Computed values

(2×1) Si(100) with H on every dimer atom, one each, etch step H2O2(g) → H2O (near the surface, with no covalent bond to it) + O (on the site's own Si and its neighbour Si), with the surface's Si-Si parted (the first reaction of H2O2 near the Si-H end group's bond of (*Si)2(*SiH)SiH), in-plane supercell area: 1.18 nm2 / r2SCAN+rVV10 (remark: not checked against measurements) / E$_{ads}$ before reaction (negative = bound): -0.30 eV / energy of reaction, separated reactants to product: -5.41 eV
α-cristobalite SiO$_2$(101) with single silanols (one OH per surface Si) at 4.9 per nm², reaction O-H* + Ni(acac)2 → O-Ni(acac)* + Hacac (first ligand exchange), 1.63 nm² simulation cell / rev-vdW-DF2//r2SCAN+rVV10 (remark: not checked against measurements) / E$_{ads}$ before reaction (negative = bound): -1.24 eV / net reaction energy including product desorption, from separated reactants to separated products: 0.80 eV / energy of reaction from isolated reactants to adsorbed products, before any product desorbs: -0.47 eV / desorption energy of the gas-phase product: 1.27 eV